crystal; symmetry; method; remark; relative total energy (C2221 phase taken as zero) [meV/atom]
SiO2; P6222; PW91; -; 10.09
cassiterite (SnO2); -; rSCAN; doubtful: it includes the strain energy of another functional's geometry; -494.5